Simulation summary

r²SCAN+D3(BJ) predicts that Ga4TeS3 (space group Pm) has a calculated band gap of 1.46 eV.

LDA (VWN) gives Bi2Ru (space group No. 12) a calculated band gap of 0.00 eV.

HSE06 gives ordered MnAl1.5Ga1.5 (space group No. 21) a calculated band gap of 0.00 eV.

vdW-DF3-opt2 predicts that SnInCuTeSe3 (space group No. 1) (+2.4% [010] uniaxial strain) has a calculated band gap of 0.27 eV.

HISS gives CoPt2Fe3Mn2 (space group No. 25) (remark: doubtful: the cell isn't fully relaxed) a calculated band gap of 0.00 eV.

BEEF-vdW gives RhRbS2 (space group No. 160) (at the lattice parameters of CsRhS2) a calculated band gap of 1.00 eV.

r2SCAN gives AlNaSe2 (space group No. 122) (+1.6% [110] uniaxial strain) a calculated band gap of 3.34 eV.

PBEsol predicts that ordered Ti1.5Hf1.5V (space group No. 71) (at 4 GPa) has a calculated band gap of 0.00 eV.

PBEsol predicts that Mo2W2PdPt7 (space group Pmm2) (+1.5% biaxial strain in the (001) plane) has a calculated band gap of 0.00 eV.

HSE06 predicts that In3B2Sb5 (space group No. 119) has a calculated band gap of 0.00 eV.

B1WC predicts that IrCoV2Si2 (space group No. 115) (ε = +2% along [110], all other strain components zero) has a calculated band gap of 1.14 eV.

r2SCAN gives GaAg2ScS4 (space group No. 5) (C2 ordered phase) a calculated band gap of 1.95 eV.